DFT results

trimethylsilylated α-cristobalite SiO₂(101) (2.4 OSiMe3/nm², 2.4 OH/nm²), band of the rock of CH3 bonded to Si (mixed with the antisymmetric Si-C stretch of CH3 bonded to Si; motion of the slab's own bonds; the 2nd highest in wavenumber of 3 such; 6 modes per cell) at the reacting site after the step O-H* + SiMe3(NMe2) → O-SiMe3* + HNMe2, slab model with a cell area of 1.6 nm²
functional: PBEsol
remark: not checked against measurements; one of several forms of this termination; the product may have lower forms; less sure, as it couples to atoms that were held
infrared intensity I⊥ (per cell, field perpendicular to the surface plane): 29 km/mol

HfO₂ (space group Pca2₁), Al-on-Hf substitution neighboring a N-on-O substitution, charge -1, spin 1/2, on the O site with 3 Hf at a mean 2.10 Å, about C1 symmetry, nucleus: O with 1 Al at 1.99 Å and 2 Hf at 2.01 to 2.12 Å, 2.63 Å from the atom with the most spin
functional: DD-PBE0 on HSE06 geometries
remark: the electron may be partly the host's own; the sign means little, as η is near 1
eQV_zz/h at the ¹⁷O nucleus: 1.65 MHz

(2×2)-O_fcc/Ir(111) at θ_O = 0.25, C atom (bonded to H, 2 C and Ir; C-C 1.43 to 1.51 Å, C-Ir 2.18 Å; one of 4 alike) of intact adsorbed (1,3-cyclohexadiene)(methylcyclopentadienyl)iridium, areal coverage of 0.98 per square nanometer
functional: PBEsol ΔSCF on r2SCAN+rVV10 geometries
remark: not checked against measurements; partly dissociated, with a bond stretched by over 18%; a bond of the surface opens
core-level C 1s binding-energy shift (relative to C bonded to H, 2 C and Ir in gaseous Ir(MeCp)(chd), a mean over 4 such atoms, after adding the adsorbate-free surface's work function): 0.11 eV

beta-Si₃N₄ (space group P6₃/m), K-on-Si substitution, charge state -3, off-site K (interstitial–vacancy-like), free-carrier scattering neglected, defect concentration 1×10²⁰ cm⁻³, directionally averaged
functional: PBEsol (partly with r2SCAN force constants) + T-matrix and Boltzmann transport
remark: the same calculation in r2SCAN missed its lab check on dopants that give free carriers; the defect's scattering is probably a little low; this method makes the pure crystal's conductivity far too high; a defect's relative effect may be much too large; rough, as a distortion around the defect is nearly unstable
decrease in the lattice contribution to the thermal conductivity at 300 K: 61 %

(CH₃)₂NNH₂* dissociation into N(CH₃)₂* and NH₂* on Mo(110) with 10.7 preadsorbed CO per nm², periodic surface cell of 1.12 square nanometres
functional: optB88-vdW//rev-vdW-DF2
remark: the same calculation in rev-vdW-DF2 missed its lab check on clean surfaces' barriers
intrinsic activation energy of the surface step, from the adsorbed reactant: 0.85 eV
ETS(covered) − ETS(clean), both relative to the gas phase: 1.49 eV